Calculated properties

| Compound | Space group | Theory | Result |
|---|---|---|---|
| rhombohedral NaLiPb2Cl6 | R3 | r2SCAN+rVV10 | electron density-of-states effective mass 5.5 m0; effective conduction band density of states (300 K) 3.2e+20 cm⁻³; energy separation to the next conduction band 0.04 eV; hole effective mass 3.0 m0; DOS effective mass m*_DOS (holes) 3.2 m0; effective density of states at the valence band edge at room temperature 1.4e+20 cm⁻³ |
| tetragonal Li2RaP2 | I4/mmm | DFT (r2SCAN) | main component Vzz of the EFG tensor at P 12.4 ×10²¹ V/m²; EFG asymmetry parameter η at the P site 0.00 |
| tetragonal Co2NiRh | I4/mmm | DFT (r2SCAN) | reflectivity for light of wavelength 450 nm 66 %; reflectivity for light of wavelength 550 nm 63 %; reflectivity for light of wavelength 633 nm 66 %; reflectivity for light of wavelength 650 nm 67 % |
| Si(NH2)2F2 | C2/m | hybrid DFT (HSE06) | computed band gap 7.50 eV |
| TlCoGaF6 | C2 | r2SCAN+U | magnetic moment at the Co site 2.65 Bohr magnetons |
| monoclinic Tl2ScSbTe4 | P2/m | r2SCAN+rVV10 | average atomic basin volume of thallium from Bader analysis 31.5 Å³; average atomic basin volume of scandium from Bader analysis 12.3 Å³; average atomic basin volume of antimony from Bader analysis 24.8 Å³; average atomic basin volume of tellurium from Bader analysis 39.7 Å³ |
| tetragonal Zn2Al | I4/mmm | DFT (r2SCAN) | orbital-resolved DOS at EF for Zn 3d (eV⁻¹ per Zn atom) 0.010; orbital-resolved DOS at EF for Al 3p (eV⁻¹ per Al atom) 0.25 |
| monoclinic C6H14N8NiO2 | P2_1/c | r2SCAN+rVV10 | effective electron mass at 33° to the a* axis 1.1 m0; b-axis electron effective mass 3.5 m0; electron m* at 14° relative to [10−1] 4.4 m0 |
| orthorhombic Eu2AuGe3 | Fmmm | DFT (r2SCAN) | average interband contribution to Im(ε) in the 800–2500 nm range 23 |
| TlSbF6 | R-3m | DFT (r2SCAN) | n(Tl 6s) per atom summed over filled states 2.0; occupied Tl 6s band centre relative to the VBM -0.81 eV; n(Tl 6p) per atom summed over filled states 0.3; occupied Tl 6p band centre relative to the VBM -3.09 eV; n(Sb 5s) per atom summed over filled states 0.6; occupied Sb 5s band centre relative to the VBM -7.93 eV |
| monoclinic KAl5S8 | C2/m | DFT (r2SCAN) | cell volume per atom 18.9 Å³/atom |
| orthorhombic ZrTa2C3 | Immm | DFT (r2SCAN) | average atomic basin volume of zirconium from Bader analysis 10.7 Å³; average atomic basin volume of tantalum from Bader analysis 11.1 Å³; average atomic basin volume of carbon from Bader analysis 12.4 Å³ |